compound & symmetry & case & method & remark & result \\
\hline
the reaction Ru(CH2CHCHCH2)(PhEt)* + O* → Ru(cyclo[C(CHCH3)CHCHCHCHCH])(CH2CHCHCH2)* + OH* on Ru(0001) precovered with 5.0 O per nm² & - & 1.59 nm² cell, PhEt: ethylbenzene & optB88-vdW//rev-vdW-DF2 & the same calculation in rev-vdW-DF2 missed its lab check on clean surfaces' barriers; a pose with a barely broken bond is lower; an adsorbed state may be short-lived & ΔE‡ from the separately adsorbed reactants 1.03 eV \\
amorphous Ti47N33O20 with one Ti atom replaced by Y & - & averaged over the different sites & PBEsol on r2SCAN geometries & not checked against measurements; a learned potential made the glass & substitutional formation energy referenced to bulk Y and bulk Ti 0.72 eV \\
bilayer of GaSe-type GaInTe2 (Te-In-Ga-Te from the bottom) on GaSe-type GaInTe2 (Te-Ga-In-Te from the bottom) midway between AbbA BaaB and AbbA CbbC stacking & - & stacking listed bottom to top, anions in uppercase & rev-vdW-DF2 & not checked against measurements; sensitive to the choice of valence shells & ΔE relative to AbbA BaaB stacking 19.75 meV per unit cell; interlayer spacing d (between the facing atomic planes) 3.449 Å \\
hydroxylated α-Al2O3(0001), with 5.1 terminal OH and 5.1 bridging OH per nm² & - & etch step *Al + *OH + HCl(g) → *Al-Cl + H2O(g) (HCl turning OH into H2O), 1.37 nm² cell & RPBE//r2SCAN+rVV10 & not checked against measurements; a barrierless path may exist; a higher saddle may lie on the way; the saddle covers only a later part of the step & ΔE‡ relative to the initial state of the path 0.05 eV; TS energy relative to isolated reactants -0.10 eV; effective activation energy Ea,eff (largest rise from any state to any subsequent state, desorption included) 0.13 eV \\
Ge(100)-p(2×2) (clean, buckled dimers) & - & intact adsorbed BCl3, 0.78 nm⁻² coverage & r2SCAN on r2SCAN+rVV10 geometries & partly dissociated, with a bond stretched by over 18%; at best metastable, as a reacted form is lower & change in the vacuum energy level from the adsorbate-free to the adsorbate-covered surface 0.54 eV \\
clean Co(0001) & - & surface Co atom (bonded to 9 Co, and to Cl and Ta of the adsorbate; 0.1 Å above the adsorbate-free surface's top heavy atom; one of 2 alike) beside intact adsorbed TaCl5, 1.19 nm⁻² coverage & PBEsol ΔSCF on r2SCAN+rVV10 geometries & its lab check passed, but had no case like this; its calibration, in a metal, may not carry over; about the mean of a spin-split line & Co 2p3/2 BE (vs. EF, one-point calibration to experiment) 778.22 eV \\
the reaction SiH3N(CH3)2* → SiH2N(CH3)2* + H* on Co/Si-terminated CoSi2(110) & - & - & rev-vdW-DF2 & this method missed its lab check; an adsorbed state has a lower form, perhaps behind a barrier; it probably has a faster way to split; DFT didn't follow the whole path & forward activation barrier from the adsorbed reactant 0.11 eV \\
baddeleyite-type hafnia & - & C_{O}-La_{Hf}, charge -2, spin 1/2, on the O site with 4 Hf at a mean 2.20 Å, about C1 symmetry, nucleus: La with 6 O at 2.25 to 2.46 Å and 1 C at 2.37 Å, part of the defect, 2.37 Å from the atom with the most spin & PBEsol on HSE06 geometries & - & ∫(ρ↑ − ρ↓) dV over the atom's Voronoi cell 0.087 electrons \\
one cesium atom on an unsupported 1H-phase MoTe2 monolayer with one tellurium vacancy on the upper side & - & - & r2SCAN+rVV10 & this method missed its lab check & binding strength at the deepest site, measured from the isolated atom (positive if bound) 2.89 eV; transition-state energy relative to the isolated atom, for passage through the sheet 2.18 eV; formation energy at the most stable site, referenced to bulk Cs -2.11 eV; ΔETS for passing through the sheet (ref. bulk Cs) 2.96 eV; energy of the lowest-energy site referenced to the adatom on the pristine sheet -1.17 eV; energy at the through-sheet saddle point with respect to an adatom on the defect-free sheet 3.90 eV \\
InP (F-43m) with Al on 6.25% of the In sites (1.2×10²¹ cm⁻³) & - & periodic array of neutral dopants, at the undoped r2SCAN+rVV10 lattice, no spin-orbit coupling & r2SCAN & the same calculation in HSE06 missed its lab check & calculated bandgap shift upon doping, measured between the host-like band edges 0.064 eV \\
diamond cubic silicon & Fd-3m & Bi_{Si}-Se_{Si}, charge 0, spin 1/2, about C3v symmetry, nucleus: Si with 4 Si at 2.36 Å, 3.66 Å from the atom with the most spin, mean of 6 alike & DD-PBE0 on HSE06 geometries & probably depends on the cell's size; the isotropic part lacks core polarization & isotropic hyperfine interaction with the ²⁹Si nucleus -13.8 MHz; ²⁹Si anisotropic hyperfine parameter b (with A∥ = a + 2b) -0.65 MHz \\
a-SiO2 with CH3 bonded to surface Si at 4.1 groups/nm² & - & O atom (in a molecule with no bond to the surface; bonded to C and Hf) of intact adsorbed Hf(MeCp)2Me(OMe), 0.69 nm⁻² coverage & r2SCAN+rVV10 & one small patch, and a learned potential made the glass & height relative to the topmost heavy atom of the surface before adsorption 0.2 Å \\